DFT results

Mg2CuO3 (Immm) (uniaxially strained by +1.6% along [010]) was studied in DFT-PBE, where its mean density of states in a window of roughly ±0.2 eV centred on EF equals 0.460 states/eV per atom, its spin polarization near the Fermi level equals -81.51 %, its maximum site-projected spin moment equals 0.593 μB, its E_strained − E_unstrained equals 0.859 meV atom⁻¹ and its uniaxial normal stress (compression negative) equals 2.362 GPa. Ba2TiRuO6 (P4/mmm) (-0.5% biaxial strain parallel to (001)) was studied in TPSS, where its mean density of states in a window of roughly ±0.2 eV centred on EF equals 0.318 states/eV per atom and its spin polarization near the Fermi level equals 21.81 %. Within DFT-PBEsol, YZn3C2 (P6/mmm) is found to have a mean density of states in a window of roughly ±0.2 eV centred on EF of 0.403 states/eV per atom. Within optB88-vdW, Ge2Ga2S5 (P-3m1) is found to have a mean density of states in a window of roughly ±0.2 eV centred on EF of 0.078 states/eV per atom. BaCoFeAs2 (I-4m2) was studied in DFT-PBEsol, where its mean density of states in a window of roughly ±0.2 eV centred on EF equals 0.555 states/eV per atom. Ti3Se2Te4 (P3m1) (uniaxially strained by +1.5% along [11-20]) was studied in vdW-DF, where its mean density of states in a window of roughly ±0.2 eV centred on EF equals 0.400 states/eV per atom. In5N2As3 (R3m) was studied in DFT (LDA), where its mean density of states in a window of roughly ±0.2 eV centred on EF equals 0.150 states/eV per atom. CdNiO2 (R-3m) was studied in DFT (LDA) (remark: doubtful), where its mean density of states in a window of roughly ±0.2 eV centred on EF equals 0.145 states/eV per atom and its spin polarization near the Fermi level equals 23.91 %.